First-principles data

amorphous SiO2 (OH/Si = 1/6, modeled as Si36O75H6), reaction Si-O + HCl → Si-Cl + H-O of one molecule with one Si-O bond, one site chosen for a low-lying TS, d(Si–O) = 1.64 Å, ∠Si–O–Si = 125°, 4 O on the attacked Si, 2 Si on the leaving O by r2SCAN on r2SCAN+rVV10 geometries (remark: barely checked against measurements; the glass is a bond-switching model; probably about 0.2 eV too low, to judge by coupled cluster on molecules; the highest of 2 saddles; a higher saddle may lie on the way) => transition state energy E_TS (referenced to the free gas and pristine glass) 0.89 eV, barrier height from the molecule's lowest-energy configuration adjacent to the bond 1.08 eV
Si0.5Ge0.5(100)-(2×1), with one H on each dimer atom, band of the rock of CH3 bonded to N (the 2nd highest in wavenumber of 3 such; 3 modes per cell) at the reacting site after the step Si-H* + Hf(NMe2)4 → Si-Hf(NMe2)3* + HNMe2, 1.2 nm² cell by rev-vdW-DF2 (remark: not checked against measurements; one random arrangement of the alloy; the product may have lower forms) => out-of-plane IR intensity per cell 5.7 km/mol